DFT results

* bare Ru(0001) versus methylated amorphous SiO2 (a model of SiOCH), with 2.8 Si-CH3 and 1.4 OH per nm², initial uptake of dicarbonyl(cyclopentadienyl)(ethyl)ruthenium after the inhibitor aniline (100 Pa; a full layer wherever it stays), precursor at 10 Pa: transition-state theory on optB88-vdW//r2SCAN+rVV10 (no better than guessing on published processes) (remark: r2SCAN+rVV10 missed its lab check on sticking probabilities; first steps on ideal surfaces, not a film's selectivity; one patch of a glass that a learned potential made; the slab may have a lower form; this approach missed its lab check on selectivity; uptake on Ru(0001) may be too high; uptake on SiOCH is rough) log10 uptake rate on Ru(0001) minus log10 uptake rate on SiOCH at 150 °C 11.5, log10 uptake rate on Ru(0001) minus log10 uptake rate on SiOCH at 250 °C 9.4, log10 uptake rate on Ru(0001) minus log10 uptake rate on SiOCH at 350 °C 8.1